Nb2Mo [P-3m1] was studied in PET-OMAD-S (machine-learned potential), where its lowest optical-branch frequency at the BZ center (negative for an imaginary mode) equals 148.6 cm⁻¹.